First-principles data

formula, space group, system, experiment, functional, result
La2MgSi2S2, #166, -, -, GGA-PBEsol, bulk modulus B_0 81 GPa
Sb2S3, #62, -, band gap 1.7 eV (antimonite), HSE06+D3, calculated band gap E_g 1.7 eV
ZnBe4Te5, #119, -, -, r²SCAN+rVV10, bulk modulus B_0 59 GPa
Cs4Te2Se3S, P1, -, -, DD-RSH-CAM with spin-orbit coupling, calculated band gap E_g 2.2 eV
ScW4C5, P63/mmc, -, -, "r²SCAN, from the optical spectrum", Drude plasma energy ħω_p 3.15 eV
VTc6Ge, #123, spin polarisation off, -, r²SCAN, density ρ 10.48 g/cm3; cohesion energy 5.80 eV per atom; DOS at E_F 0.772 per eV per atom
Be2Si3CN4, #5, -, -, "r²SCAN with the gap of HSE06, with independent particles", maximum principal long-wavelength index of refraction 2.13; oscillator energy in the single-oscillator model of refractive index dispersion 10.5 eV
GeSb2Te4, #12, -, -, HSE, calculated band gap E_g 0.7 eV